Computed values

r2SCAN meta-GGA gives N on O's site with added H near the interface of amorphous Al2O3 on β-Ga2O3(-201) (β-Ga2O3, 3.3 Å from interface 1) (remark: one site in one model; shallow levels aren't counted; the passivant doesn't stay bonded at the defect; a charge that is stable in HSE06 wasn't tried in r2SCAN) a most stable charge state q with Fermi level at the valence-band maximum of β-Ga2O3 of 3 e and a stable defect charge with Fermi energy at the conduction band bottom of β-Ga2O3 of 0.00 e.
r2SCAN meta-GGA gives a near-interfacial V_O center in the SiO2 (amorphous)/β-Ga2O3(010) stack (within a-SiO2, 5.8 Å beyond interface 1, first shell of 2 Si) (remark: one site in one model; shallow levels aren't counted; includes a wider rearrangement of the stack) a most stable charge state q with Fermi level at the valence-band maximum of β-Ga2O3 of 2 e and a stable defect charge with Fermi energy at the conduction band bottom of β-Ga2O3 of 0.00 e.